Calculated properties

Q: What does PBEsol on HSE06 geometries give for the H-Zn pair (H_i–Zn_Sn) in rutile SnO2 (charge 0, spin 1/2, about C1 symmetry, nucleus: Sn with 6 O at 2.05 to 2.08 Å, 4.85 Å from the atom with the most spin) (remark: the isotropic part lacks core polarization)?
A: The isotropic component of the tin-119 hyperfine tensor is 25.3 MHz and the A_dip(¹¹⁹Sn) (A∥ = A_iso + 2A_dip) is -0.76 MHz.